[TM] CuO in P42/mmc, F substituting for O, 25% F: density of states within about 0.4 eV of the Fermi level = 0.683 states/eV per atom
[optB88-vdW] Pt3In8Ga in Pm-3m, neutral Pt vacancy, 24-atom cell: density of states within about 0.4 eV of the Fermi level = 0.363 states/eV per atom